DFT results

Task: estimate the LDA result for (La, Al) co-substituted perovskite BaTiO3 (1 La on Ba sites and 1 Al on Ti sites per 8 formula units) (one quasi-random realization, no residual stress) (remark: not checked against measurements).
Answer: energy relative to 0.875 perovskite BaTiO3 + 0.125 perovskite LaAlO3 68.2 meV per formula unit